orthorhombic Ho2Rh3Ge5 (Ibam) / r2SCAN meta-GGA / average Bader volume of Ho 16.2 Å³ / average Bader volume of Rh 19.3 Å³ / average Bader volume of Ge 17.0 Å³
triclinic Li2Mg[B6O7(OH)6]2·2H2O (P-1) / HSE06 hybrid DFT / theoretical smallest direct gap 8.01 eV / theoretical band gap with SOC 7.96 eV